Simulation summary

Crystal  Symmetry  Method  Remark  K/μ  Compressional wave velocity [km/s]  S-wave velocity V_S [km/s]  Debye sound velocity v_D [km/s]  Θ_D [K]  Minimum lattice thermal conductivity κ_min [W/(m K)]
EuV2Al20  Fd-3m  r²SCAN  metallic, and in good metals electrons carry most of the heat  1.42  7.35  4.43  4.90  574  1.4
NbCo5Al4  P4/mmm  r²SCAN  metallic, and in good metals electrons carry most of the heat  1.39  6.89  4.18  4.62  600  1.6